We ran GGA-PBEsol on orthorhombic GeIrNiSi (Pmn2₁, #31) and found that its bulk modulus is 190 GPa. We ran MACE-MPA-0 (machine-learned potential) on rhombohedral scandium magnesium aluminum oxide (ScMg₃AlO₆) (R3m, #160) and found that its bulk modulus is 145 GPa. When RbLi2Bi (Pmmn) is calculated with SevenNet-0 (machine-learned potential), the bulk modulus is 16 GPa. When V3Zn6Al2Ga (C2/m) is calculated with GGA-PBEsol, the bulk modulus is 135 GPa. We ran GGA-PBEsol on orthorhombic potassium palladium platinum hydride (K₄PdPtH₄) (Cmmm, #65) and found that its bulk modulus is 19 GPa. When CuAu-ordered copper indium sulfide (P4̄m2, #115) is calculated with LDA, the bulk modulus is 84 GPa. As measured, CuInS2 (chalcopyrite, I-42d) has a bulk modulus of 71.1 GPa. We ran r²SCAN on NiB (I41/amd) and found that its bulk modulus is 275 GPa. We ran PET-MAD-S 1.6 (machine-learned potential) on cubic zirconium rhodium boride (Zr₂Rh₆B) (Fm3̄m, #225) and found that its bulk modulus is 211 GPa. We ran r²SCAN on InAlPAs (P-4m2) and found that its bulk modulus is 73 GPa. When CaRuNiSi2 (I-4m2) is calculated with GGA-PBEsol, the bulk modulus is 128 GPa. We ran HSE on orthorhombic tungsten vanadium carbide (WVC₂) (Pmm2, #25) and found that its bulk modulus is 359 GPa. When trigonal strontium osmium oxide (SrOs₂O₆) (P3̄1m, #162) is calculated with GGA-PBEsol, the bulk modulus is 100 GPa. When Sc2HfSnC (P4/mmm) is calculated with GGA-PBEsol, the bulk modulus is 124 GPa. When tetragonal La-Cd-Cu compound La₂CdCu (P4/mmm, #123) is calculated with GGA-PBEsol, the bulk modulus is 54 GPa. When rhombohedral Ca-Rh-Al compound Ca₂RhAl₃ (R3̄m, #166) is calculated with GGA-PBEsol, the bulk modulus is 80 GPa. We ran GGA-PBEsol on Mg2MnHf3Ir6 (Immm) and found that its bulk modulus is 211 GPa.